Crystal; Space group; System; Functional; Remark; Result
C6H3F3; C2/c, no. 15; P = 3 GPa; HSE12; -; calculated min. direct gap 5.793 eV
Y8Te3; C2/m, no. 12; ε_biax = +2% in the (100) plane, all other strains zero; r2SCAN; -; "density of states N(E) averaged over approximately E_F ± 0.4 eV 0.975 states/eV per atom; strain energy 9.562 meV per atom; mean in-plane stress σ_∥ (positive = tensile) 2.394 GPa"
TaCo2; Fd-3m, no. 227; (001) plane strained biaxially by +1.5%; EAM (force field); -; "strain energy 4.258 meV per atom; mean in-plane stress σ_∥ (positive = tensile) 3.416 GPa"
CTe2; Cmce, no. 64; -; rVV10; without LO-TO splitting; maximum zone-center phonon frequency (no LO-TO splitting) 1025 cm^-1